Calculated properties

[PET-MAD-S 1.6 (machine-learned potential)] Ta4SeS7 (Pm) (remark: doubtful: it includes the strain energy of another functional's geometry): formation energy referenced to the R3m phases of TaSe2 and TaS2 = 0.801 meV per atom